{"compound": "amorphous SiO2 with 4.1 Si-CH3 per nm²", "system": "one impact of a neutral 25 eV Xe atom, incident along the normal, on a line that passes 0.98 Å from H 1.2 Å above the top and 1.54 Å from H 1.4 Å above the top, slab at 0 K, depths below the host's highest atom, negative above it", "method": "r2SCAN molecular dynamics", "remark": "the total energy wasn't well conserved; one trajectory, not a mean; a learned potential made the glass", "kinetic energy (KE) of the bombarding particle after 1.3 fs [eV]": 25.01, "kinetic energy (KE) of the bombarding particle after 11.8 fs [eV]": 24.79, "kinetic energy (KE) of the bombarding particle after 22.3 fs [eV]": 23.64, "kinetic energy (KE) of the bombarding particle after 34.3 fs [eV]": 20.16, "kinetic energy (KE) of the bombarding particle after 46.3 fs [eV]": 15.64, "kinetic energy (KE) of the bombarding particle after 61.3 fs [eV]": 11.65}
{"compound": "TiN(111), with a full layer of NH in the places of the next N", "system": "one impact of a neutral 25 eV Ar atom, impact along the surface normal, b = 1.44 Å relative to H 1.0 Å above the top and b = 1.54 Å relative to H 1.0 Å above the top, slab at 0 K, depths from the host's highest atom, sign negative above it", "method": "r2SCAN molecular dynamics", "remark": "one trajectory, not a mean", "kinetic energy (KE) of the bombarding particle after 1.2 fs [eV]": 25.03, "kinetic energy (KE) of the bombarding particle after 7.1 fs [eV]": 24.99, "kinetic energy (KE) of the bombarding particle after 13 fs [eV]": 24.36, "kinetic energy (KE) of the bombarding particle after 19 fs [eV]": 21.74, "kinetic energy (KE) of the bombarding particle after 26.6 fs [eV]": 14.65, "kinetic energy (KE) of the bombarding particle after 36.8 fs [eV]": 3.32}
{"compound": "amorphous Al2O3 (bare surface)", "system": "one impact of a neutral 50 eV Ar atom, normally incident, aimed 0.79 Å from O at depth 0.6 Å and 0.88 Å from Al at depth 1.2 Å, substrate temperature 0 K, depths relative to the highest substrate atom, negative above it", "method": "r2SCAN molecular dynamics", "remark": "one trajectory, not a mean; a learned potential made the glass", "kinetic energy (KE) of the bombarding particle after 0.8 fs [eV]": 50.02, "kinetic energy (KE) of the bombarding particle after 5 fs [eV]": 49.86, "kinetic energy (KE) of the bombarding particle after 9.2 fs [eV]": 48.35, "kinetic energy (KE) of the bombarding particle after 13.4 fs [eV]": 40.66, "kinetic energy (KE) of the bombarding particle after 19 fs [eV]": 18.69, "kinetic energy (KE) of the bombarding particle after 20 fs [eV]": 14.11}
{"compound": "clean W(110)", "system": "one impact of a neutral 75 eV Ar atom, incident perpendicular to a 0 K slab, targeted 0.1 Å from the middle of the widest opening between the top atoms, undeflected path passing 1.57 Å from one top W atom and 1.73 Å from another, depths positive below and negative above the uppermost host atom", "method": "r2SCAN molecular dynamics", "remark": "one trajectory, not a mean", "kinetic energy (KE) of the bombarding particle after 319.7 fs [eV]": 4.54}
{"compound": "GaN(0001) covered with ¾ Cl per top-layer Ga", "system": "one impact of a neutral 25 eV Ar atom, normal impact, in-plane distance from the aim point 1.42 Å for Cl (height 1.8 Å) and 0.16 Å for Ga (depth 0.1 Å), sample at 0 K, depths referenced to the topmost host atom, negative outward", "method": "r2SCAN molecular dynamics", "remark": "one trajectory, not a mean", "kinetic energy (KE) of the bombarding particle after 42.8 fs [eV]": 8.81, "kinetic energy (KE) of the bombarding particle after 49.3 fs [eV]": 4.78, "kinetic energy (KE) of the bombarding particle after 81.9 fs [eV]": 1.90, "kinetic energy (KE) of the bombarding particle after 118.4 fs [eV]": 3.12, "kinetic energy (KE) of the bombarding particle after 152.1 fs [eV]": 3.40, "kinetic energy (KE) of the bombarding particle after 185.8 fs [eV]": 3.53}
{"compound": "bare MgO(100)", "system": "one impact of a neutral 35 eV Ar atom, incident along the normal, aimed at a point 0.1 Å from the highest Mg atom, on a line that passes 0.10 Å from Mg at the top and 0.09 Å from O 2.1 Å below the top, slab at 0 K, depths below the host's highest atom, negative above it", "method": "r2SCAN molecular dynamics", "remark": "the total energy wasn't well conserved; one trajectory, not a mean", "kinetic energy (KE) of the bombarding particle after 45.4 fs [eV]": 0.05, "kinetic energy (KE) of the bombarding particle after 79 fs [eV]": 1.96, "kinetic energy (KE) of the bombarding particle after 97.8 fs [eV]": 2.91, "kinetic energy (KE) of the bombarding particle after 113.9 fs [eV]": 3.23, "kinetic energy (KE) of the bombarding particle after 149 fs [eV]": 3.28, "kinetic energy (KE) of the bombarding particle after 166.3 fs [eV]": 3.26}
{"compound": "Si0.5Ge0.5(100)-(2×1), with one Cl on each dimer atom", "system": "one impact of a neutral 35 eV Ar atom, incident along the normal, aimed at a point 0.1 Å from the middle of the widest gap between the top atoms, on a line that passes 1.85 Å from Ge 1.2 Å below the top and 0.23 Å from Ge 2.5 Å below the top, slab at 0 K, depths below the host's highest atom, negative above it", "method": "r2SCAN molecular dynamics", "remark": "one trajectory, not a mean", "kinetic energy (KE) of the bombarding particle after 234.2 fs [eV]": 2.86}
{"compound": "WSe2 (monolayer)", "system": "one impact of a neutral 15 eV Ar atom, 0° (normal) incidence, 0.51 Å from Se at the surface top and 1.48 Å from W 1.7 Å below the top, 0 K, depth below the topmost host atom, negative for positions above it", "method": "r2SCAN molecular dynamics", "remark": "one trajectory, not a mean", "kinetic energy (KE) of the bombarding particle after 1.3 fs [eV]": 15.01, "kinetic energy (KE) of the bombarding particle after 8.9 fs [eV]": 14.93, "kinetic energy (KE) of the bombarding particle after 16.6 fs [eV]": 14.12, "kinetic energy (KE) of the bombarding particle after 24.9 fs [eV]": 9.60, "kinetic energy (KE) of the bombarding particle after 31.3 fs [eV]": 3.46, "kinetic energy (KE) of the bombarding particle after 40.8 fs [eV]": 2.13}